Simulation summary

Compound; Symmetry; Method; Volume [Å³/atom]
Ta2Mn3Ge; P6_3/mmc; DFT (r2SCAN); 13.9
Y3WO7; Cmcm; r2SCAN+U; 13.1
Li2Ba2HfSe5; C2/m; hybrid DFT (HSE06); 26.4
Pt15Sc16VO56; R-3m; DFT (r2SCAN); 10.9